Computed values

| crystal | space group | case | functional | electronic density of states near the Fermi level (within about 0.2 eV) [states/eV per atom] | Drude plasma energy ħω_p averaged over directions [eV] | bare in-plane plasma frequency ωp,ab [eV] | c-axis Drude plasma frequency [eV] | directionally averaged resistivity–mean free path product [10⁻¹⁶ Ω m²] | product of resistivity and electron mean free path in the ab plane [10⁻¹⁶ Ω m²] |
|---|---|---|---|---|---|---|---|---|---|
| SrYSi | P4/nmm | on the lattice of SrYGa | r²SCAN | 0.810 | 2.841 | 2.865 | 2.793 | 22.93 | 21.56 |